{"formula": "Zr2NiP2", "sg": "P6_3/mmc", "case": "(10-10)-oriented surface, 6.5-Å-thick slab", "xc": "PBEsol", "surface energy [J/m2]": 2.35}
{"formula": "Ru2Co2NiSi10", "sg": "C2/m", "case": "(110)-oriented surface, 9.1-Å-thick slab", "xc": "WC", "density of states within about 0.2 eV of the Fermi level [states/eV per atom]": 0.415}
{"formula": "RbBrCl2", "sg": "P63/mmc", "case": "Se substituting for Br, 1 in 8", "xc": "r2SCAN", "lattice constant a [Å]": 5.341, "lattice constant c [Å]": 14.57, "mean distance from the doped site to its 2 nearest neighbours [Å]": 2.410, "change in volume per atom [%]": -0.086}
{"formula": "La2Fe2Al2C", "sg": "C2/m", "xc": "AM05", "density of states within about 0.4 eV of the Fermi level [states/eV per atom]": 0.786}